DFT results

| Crystal | Space group | System | Method | WF [eV] |
|---|---|---|---|---|
| La3 Ni4 O2 P4 | I4/mmm | (105) slab, non-spin-polarized | PBEsol | 3.27 |